DFT (PBEsol) gives Ni4AuCuSn2 in Amm2 (+1% strain applied along the [100] axis) a maximum first-shell Cu–neighbour separation r_max of 2.814 Å and an average transverse strain of -0.374 %.